First-principles data

Compound; Case; Theory; Shortest bond from adsorbate O to surface Mo [Å]; Shortest bond from adsorbate C to surface Mo [Å]; Longest O-C bond length within the adsorbate [Å]; C-H bond length within the adsorbate [Å]; O-H bond length within the adsorbate [Å]
HCOOH adsorbed on Mo(110) precovered with 1.1 PhMe per nm²; 1.75 nm² cell; rev-vdW-DF2; 2.15; 2.20; 1.48; 1.10; 0.98